1. open-framework Si (Si24) (space group Cmcm), -2.4% uniaxial strain along [010]: DFT-PBEsol (remark: doubtful: the gap is so narrow that the bands may be inverted) hole effective mass m$_{h}$* harmonically averaged over directions 0.288 m₀; vs experiment: unstrained Si (phase not stated): hole mass = 0.16 m_e (lowest hole mass)
2. Ag$_{2}$TaSbO$_{6}$ (space group R$\bar{3}$, rhombohedral), sheared by +3.6% between the [1$\bar{1}$00] and [0001] axes: DFT-PBE (remark: doubtful) hole effective mass m$_{h}$* harmonically averaged over directions 2.872 m₀
3. Ga$_{2}$AlPAs$_{2}$ (space group Pm, monoclinic), (001) plane strained biaxially by -2%: DFT-PBEsol hole effective mass m$_{h}$* harmonically averaged over directions 0.173 m₀, strain energy 9.551 meV per atom, mean in-plane stress σ$_{∥}$ (positive = tensile) -3.579 GPa
4. ordered Ga$_{0.75}$Al$_{0.25}$N (space group P3m1, trigonal), [0001] axis strained uniaxially by +1.6%: DFT-PBEsol hole effective mass m$_{h}$* harmonically averaged over directions 0.504 m₀, strain energy 3.002 meV per atom, applied uniaxial stress (σ > 0 for tension) 5.548 GPa
5. MgZn3O4 (space group Pmm2): DFT-PBEsol (remark: doubtful) hole effective mass m$_{h}$* harmonically averaged over directions 0.601 m₀
6. InGaAl4N6 (space group P3m1), +0.75% biaxial strain in the (0001) plane: DFT-PBEsol hole effective mass m$_{h}$* harmonically averaged over directions 0.773 m₀, strain energy 1.474 meV per atom, mean in-plane stress σ$_{∥}$ (positive = tensile) 2.873 GPa
7. Pb$_{2}$ZrSnO$_{6}$ (space group I4/m, tetragonal): DFT-PBE hole effective mass m$_{h}$* harmonically averaged over directions 0.884 m₀
8. ordered ScIn$_{0.5}$Al$_{0.5}$O$_{3}$ (space group R3, rhombohedral): WC hole effective mass m$_{h}$* harmonically averaged over directions 1.605 m₀
9. TiSiC2 (space group P63mc), -4.5% uniaxial strain along [1-100]: DFT-PBEsol hole effective mass m$_{h}$* harmonically averaged over directions 0.443 m₀
10. ordered Cd$_{0.5}$Zn$_{0.5}$Se (space group P$\bar{4}$m2, tetragonal), (001) plane strained biaxially by +2%: DFT-PBEsol hole effective mass m$_{h}$* harmonically averaged over directions 0.179 m₀, strain energy 3.344 meV per atom, mean in-plane stress σ$_{∥}$ (positive = tensile) 1.099 GPa
11. 6H-SiC (space group P6$_{3}$mc, hexagonal), [11$\bar{2}$0] axis strained uniaxially by +1%: DFT-PBE hole effective mass m$_{h}$* harmonically averaged over directions 0.626 m₀, strain energy 1.466 meV per atom, applied uniaxial stress (σ > 0 for tension) 4.486 GPa; vs experiment: unstrained SiC (6H, P63mc): hole mass = 1 m_e (single overall value)
12. Sc4InN5 (space group Immm): DFT-PBEsol hole effective mass m$_{h}$* harmonically averaged over directions 0.459 m₀
13. Al$_{3}$AsSb$_{2}$ (space group Imm2, orthorhombic): DFT-PBE hole effective mass m$_{h}$* harmonically averaged over directions 0.178 m₀, Voigt–Reuss–Hill shear modulus 31.80 GPa, modulus of elasticity (Hill average) 79.83 GPa
14. ordered ZnS$_{0.8}$Se$_{0.2}$ (space group R3m, rhombohedral): DFT-PBE hole effective mass m$_{h}$* harmonically averaged over directions 0.404 m₀
15. ScCdInO$_{4}$ (space group R3m, rhombohedral): DFT-r2SCAN hole effective mass m$_{h}$* harmonically averaged over directions 2.137 m₀
16. ZrSn$_{2}$S$_{3}$Se$_{3}$, nanosheet, using the TiSn$_{2}$S$_{3}$Se$_{3}$ cell parameters: DFT (LDA) (remark: doubtful: the gap is so narrow that the bands may be inverted) hole effective mass m$_{h}$* harmonically averaged over directions 0.194 m₀
17. Pd3P2S8 (space group P-3m1), +3% uniaxial strain along [1-100]: rev-vdW-DF2 hole effective mass m$_{h}$* harmonically averaged over directions 1.284 m₀, strain energy 1.190 meV per atom, applied uniaxial stress (σ > 0 for tension) 0.560 GPa
18. CdZn$_{2}$Se$_{3}$ (space group P3m1, trigonal), [11$\bar{2}$0] axis strained uniaxially by +1%: DFT-r2SCAN hole effective mass m$_{h}$* harmonically averaged over directions 0.365 m₀, strain energy 0.465 meV per atom, applied uniaxial stress (σ > 0 for tension) 0.605 GPa
19. ordered ZnS$_{0.5}$Se$_{0.5}$ (space group R3m, rhombohedral), at a pressure of 1 GPa: PBE+D3 hole effective mass m$_{h}$* harmonically averaged over directions 0.295 m₀
20. LiAlPF (space group P6$_{3}$mc, hexagonal): DFT-PBE hole effective mass m$_{h}$* harmonically averaged over directions 0.287 m₀
21. PbZn4SeTe4 (space group R3m): DFT (LDA) (remark: doubtful: the gap is so narrow that the bands may be inverted) hole effective mass m$_{h}$* harmonically averaged over directions 0.314 m₀
22. BaPO$_{3}$ (space group P2$_{1}$/c, monoclinic), [100] axis strained uniaxially by -1.5%: DFT-PBE hole effective mass m$_{h}$* harmonically averaged over directions 3.247 m₀, strain energy 0.469 meV per atom, applied uniaxial stress (σ > 0 for tension) -0.546 GPa
23. YNbO$_{4}$ (space group P$\bar{4}$m2, tetragonal), at a pressure of 20 GPa: SCAN hole effective mass m$_{h}$* harmonically averaged over directions 1.183 m₀
24. W$_{2}$TeO$_{9}$ (space group Cmmm, orthorhombic), -3.6% [100] uniaxial strain, lateral dimensions fixed: DFT-PBE (remark: doubtful) hole effective mass m$_{h}$* harmonically averaged over directions 1.703 m₀, strain energy 23.90 meV per atom
25. ordered Hf$_{0.5}$Zr$_{0.5}$O$_{2}$ (space group P2$_{1}$/m, monoclinic): DFT-PBE (remark: doubtful: the differences between the cells may be largely numerical noise or rounding) hole effective mass m$_{h}$* harmonically averaged over directions 1.617 m₀
26. Mg$_{2}$SiO$_{4}$ (space group Fd$\bar{3}$m, cubic), [110] axis strained uniaxially by -1.6%: DFT-PBEsol (remark: doubtful) hole effective mass m$_{h}$* harmonically averaged over directions 2.033 m₀
27. HfZrSiGeTe8, sheet, -1% uniaxial strain along a shortest lattice vector: DFT-r2SCAN hole effective mass m$_{h}$* harmonically averaged over directions 0.231 m₀, strain energy 0.850 meV per atom, 2D uniaxial stress σ (positive in tension) -0.749 N/m
28. GaS (space group R3m, rhombohedral), +3.6% [0001] uniaxial strain, lateral dimensions fixed: DFT-PBE hole effective mass m$_{h}$* harmonically averaged over directions 0.498 m₀
29. Al2O3 (space group R-3): DFT (LDA) hole effective mass m$_{h}$* harmonically averaged over directions 2.004 m₀
30. K$_{5}$CuSb$_{2}$ (space group R$\bar{3}$m, rhombohedral), (0001) plane strained biaxially by +1.2%: DFT (LDA) (remark: doubtful) hole effective mass m$_{h}$* harmonically averaged over directions 1.008 m₀
31. Bi$_{2}$Te$_{2}$Se, nanosheet: DFT (LDA) hole effective mass m$_{h}$* harmonically averaged over directions 0.295 m₀
32. GeSi2N4 (space group Cc), -0.75% biaxial strain in the (001) plane: DFT (LDA) (remark: doubtful) hole effective mass m$_{h}$* harmonically averaged over directions 1.320 m₀